Simulation summary

amorphous InGaZnO4, Ga atom (neighbours O at 1.82, 1.90, 1.93 and 2.16 Å; H at 1.79 Å; nearest metal Zn at 2.99 Å; 1.79 Å from the defect) at an O vacancy holding one H (charge +1; as H on metal; the missing O was bonded to 1 In, 2 Ga and 1 Zn; nearest metals Ga at 1.9 Å, Zn at 2.1 Å, In at 2.3 Å, Ga at 2.5 Å and Ga at 2.9 Å) / r²SCAN ΔSCF (remark: not checked against measurements; a learned potential made the glass; without the cell's charged background, about 0.2 eV higher per unit of positive charge) / E_B(Ga 2p) − ⟨E_B(Ga 2p, defect-free film)⟩: 0.19 eV